With r2SCAN+rVV10, we obtain for the (11-20) facet of rhombohedral NiCuAl3 (No. 160) (8.3 Å film) a work function of 4.38 eV.
With DFT (PBEsol), we obtain for the (001) surface of Ti3Ta2C4 (C2/m) (19.6 Å film) a work function of 3.81 eV.
Calculations on the (1 1 0) facet of tetragonal TaRh8 (No. 139) (11.4 Å film) with r2SCAN meta-GGA yield a work function of 4.76 eV.
With DFT-LDA, we obtain for the (001) surface of TiTaMo2 (Cmcm) (9.0 Å film) a work function of 4.81 eV.